1. bare C54-TiSi2(001), surface Ti atom (bonded to 8 Si; 0.1 Å below the surface's top heavy atom; one of 8 alike): RPBE ΔSCF on r²SCAN+rVV10 geometries (remark: its lab check passed, but had no case like this; the thin slab distorts; the surface is metastable, as it has a lower form; its calibration, in a metal, may not carry over) core-level Ti 2p3/2 binding energy (from the Fermi level, calibrated to one measured line) 453.75 eV
2. bare TiN(100), surface Ti atom (bonded to 5 N, and to I of the adsorbate; level with the adsorbate-free surface's top heavy atom; one of 2 alike) beside intact adsorbed SiH2I2, coverage 0.86 per nm²: PBEsol ΔSCF on r²SCAN+rVV10 geometries (remark: its lab check passed, but had no case like this; partly dissociated, with a bond stretched by over 18%; its calibration, in a metal, may not carry over) core-level Ti 2p3/2 binding energy (from the Fermi level, calibrated to one measured line) 454.95 eV
3. hydroxylated (001) surface of anatase TiO2 with 4.7 terminal OH groups per nm², Ti atom (in C4H12N2Ti; bonded to 2 N, and to 3 O of the surface) of the adsorbed product of the step O-H* + O-Ti(NMe2)3* → (O)2Ti(NMe2)2* + HNMe2 (earlier: Ti(NMe2)4 binds at O-H and loses NMe2 as HNMe2), at a coverage of 0.78/nm²: HSE06 ΔSCF on r²SCAN+rVV10 geometries (remark: its lab check passed, but had no case like this; the real surface's full reconstruction is left out; its calibration, in a metal, may not carry over; the product may have lower forms; less sure for a transition metal in a compound) core-level Ti 2p3/2 binding energy (from the vacuum level of the adsorbate-free surface, calibrated to one measured line) 462.43 eV